trigonal GeOF2 (P3_121, trigonal)
functional: HSE06 hybrid DFT
calculated E_gap: 6.34 eV

tetragonal ordered CdSe0.5S0.5 (P-4m2, tetragonal)
functional: r2SCAN meta-GGA
average sound velocity v_m: 1.96 km s⁻¹
maximum sound velocity over all directions: 4.12 km s⁻¹
lowest elastic wave velocity along any direction: 1.31 km s⁻¹
Z_ac (polycrystalline): 19.9 MRayl
amorphous limit of the lattice thermal conductivity at 300 K from the Cahill model: 0.44 W m-1 K-1

tetragonal Co6AlGe (P4/mmm, tetragonal), (113) surface plane
functional: r2SCAN meta-GGA
surface energy σ: 2.16 J/m²

hexagonal TiRe4N3 (P-6m2, hexagonal)
functional: r2SCAN, with independent particles
k (film, λ = 365 nm): 2.56
film RI at 365 nm: 3.93

LaB3O6 (P63)
functional: r2SCAN meta-GGA
modulus of rigidity (G): 74 GPa
modulus of elasticity: 191 GPa

SrCdO2 (Pmmn)
functional: Boltzmann transport with scattering in proportion to the density of states (r2SCAN's bands fitted to HSE06's, with spin-orbit coupling)
Seebeck coefficient at 600 K and a hole concentration of 10²¹ cm⁻³ with a scattering rate proportional to the density of states: 217 μV/K

tetragonal Sr3La2O5 (I4/mmm, tetragonal)
functional: r2SCAN meta-GGA
formation energy from the elements: -2.99 eV per atom

tetragonal MgBeSe2 (I-42d, tetragonal), temperature: 300
functional: Boltzmann equation in PET-MAD, on a structure that the potential relaxed and DFT didn't
average phonon thermal conductivity at 300 K from Boltzmann transport with an ML potential: 20.19 W m-1 K-1
largest principal value of the lattice thermal conductivity tensor at 300 K (machine learning interatomic potential, phonon BTE): 21.13 W m-1 K-1
lowest directional lattice thermal conductivity at 300 K from the Boltzmann transport equation with a machine-learning interatomic potential: 18.30 W m-1 K-1
ratio of κ_L along the most conductive direction to that along the least conductive at 300 K (Boltzmann transport, ML interatomic potential): 1.15
average lattice thermal conductivity without isotope scattering at 300 K from the Boltzmann transport equation with a machine-learned interatomic potential: 22.30 W m-1 K-1
phonon ⟨Γ/ω⟩ at 300 K (MLIP, BTE): 0.56 %

Rb2Li2Mg3H4F6 (I4/mmm)
functional: r2SCAN+rVV10
volumetric mass density: 3.14 g/cm^3
energy above the convex hull of competing phases: 34 meV per atom
atomization energy per atom: 3.72 eV per atom

monoclinic ordered PtTe0.25Se0.75 (Cm, monoclinic)
functional: vdW-DF3-opt2
formation energy from the elements: -0.28 eV per atom

trigonal Al3Ti4N7 (P3m1, trigonal)
functional: linear response in PBEsol
electron-phonon coupling constant: 0.77

tetragonal LuZrHgIn5 (P4/mmm, tetragonal), (113) surface plane
functional: r2SCAN meta-GGA
vacuum work function: 4.05 eV

CsMnCrF7 (C2)
functional: r2SCAN+U
remark: the magnetic order is undecided
largest site-resolved magnetic moment: 3.30 Bohr magnetons
magnetization: 0.31 T
FM stabilisation energy against the most favourable competing order: -10 meV per magnetic atom

orthorhombic BaPbFeNbO6 (Pmn2_1, orthorhombic)
functional: r2SCAN, at 0 K, by one route
P_s: 44.9 μC/cm²

tetragonal Pd4ZnAl3 (P4/mmm, tetragonal), (110) surface plane
functional: r2SCAN meta-GGA
surface energy σ: 1.36 J/m²

rock-salt YTe (Fm-3m, cubic)
functional: r2SCAN+rVV10
total magnetic moment per atom: 0.00 μB/atom

monoclinic HfTa5C5 (C2/m, monoclinic)
functional: r2SCAN with the coupling to phonons
electronic specific heat coefficient γ calculated with r2SCAN: 10.54 mJ/(mol K²)

orthorhombic BaMg4Ag (Pmma, orthorhombic)
functional: r2SCAN meta-GGA
volumetric mass density: 3.41 g/cm^3
energy above the convex hull of competing phases: 26 meV per atom
atomization energy per atom: 2.08 eV per atom
D(E_F): 0.66 per eV per atom

tetragonal InSnSbO6 (P4_2nm, tetragonal)
functional: r2SCAN meta-GGA
ε_elec from r2SCAN: 4.14

tetragonal TaV7O (I-4m2, tetragonal)
functional: DFT (PBEsol)
volumetric mass density: 8.02 g/cm^3
energy above the convex hull of competing phases: 47 meV per atom
D(E_F): 0.93 per eV per atom

trigonal Sn9W4S23 (P3, trigonal)
functional: HSE06+D3
formation energy from the elements: -0.60 eV per atom

triclinic Sc2Si4O11 (P-1, triclinic)
functional: r2SCAN meta-GGA
high-frequency dielectric constant: 3.06
frequency of the softest optical mode at the Brillouin-zone center: 53 cm-1
ω_max(Γ) with LO–TO splitting: 1228 cm-1

hexagonal ScCrS3 (P6_322, hexagonal)
functional: r2SCAN meta-GGA
volumetric mass density: 3.35 g/cm^3
energy above the convex hull of competing phases: 58 meV per atom
atomization energy per atom: 4.83 eV per atom

tetragonal BaAc3Co3NiC8 (P4_1, tetragonal)
functional: r2SCAN+rVV10
total magnetic moment per atom: 0.00 μB/atom

hexagonal ErPdHg (P-62m, hexagonal)
functional: r2SCAN meta-GGA
electrical resistivity due to phonon scattering at 300 K in the direction of highest conductivity, calculated with r²SCAN: 44.52 μΩ·cm
ρ_max/ρ_min over crystal directions in r2SCAN: 1.10
phonon contribution to the resistivity at 77 K (Ziman formula, r2SCAN meta-GGA): 10.45 μΩ·cm
temperature coefficient of the phonon-limited resistivity at 300 K in r2SCAN: 0.341 % per K
Drude scattering time τ at 300 K: 7.3 fs
unscreened plasma frequency ω_p from the r²SCAN functional: 3.76 eV

GeNbCl5F3 (P-1)
functional: r2SCAN+rVV10
volumetric mass density: 2.77 g/cm^3
energy above the convex hull of competing phases: 35 meV per atom
atomization energy per atom: 3.97 eV per atom

AlAsTe (Pnma)
functional: HSE06 hybrid DFT
calculated minimum direct band gap: 1.17 eV

WO3 (P21)
functional: r2SCAN, of the electrons alone, at long wavelengths
RI: 2.288
birefringence δ: 0.311
experiment: WO3 (P21/c): refractive index 2.5 (single crystal, 298 K, mean of principal indices, modified Chaulnes method), size of the birefringence 0.42 (single crystal, 298 K, maximum birefringence, modified Chaulnes method)

TaMo2 (P-3m1), spin-orbit: if heavy
functional: the bands' velocities (r2SCAN, with PBEsol's spin-orbit correction)
plasma energy ħω_p calculated with r2SCAN, including any SOC shift: 7.17 eV

orthorhombic PdPt4S5 (Cccm, orthorhombic)
functional: r2SCAN meta-GGA
volumetric mass density: 9.30 g/cm^3
energy above the convex hull of competing phases: 1 meV per atom
atomization energy per atom: 4.69 eV per atom

monoclinic Li2CrF4 (C2/m, monoclinic)
functional: r2SCAN+U
formation energy from the elements: -2.85 eV per atom

KFe3Ti3NbO12 (R3)
functional: derived from displacements and Berry phases for the dielectric response (r2SCAN+U)
mean infrared-active phonon frequency: 85 cm-1